InBiO4 in P2/c, monoclinic
functional: G0W0 from r2SCAN (with r2SCAN's spin-orbit coupling added)
calculated minimum direct gap minus fundamental gap from G0W0 with spin-orbit coupling: 0.00 eV

Sn5Te7 in C2/m, monoclinic
functional: r2SCAN+rVV10
magnetic moment: 0.0 Bohr magnetons per atom

Hf3Ni7Si4 in C2/m
functional: r²SCAN
bulk modulus K: 195 GPa

Cu4CdZnSn2S8 in P-42m
functional: r2SCAN+rVV10
elastic shear modulus: 27 GPa
Young's modulus E: 74 GPa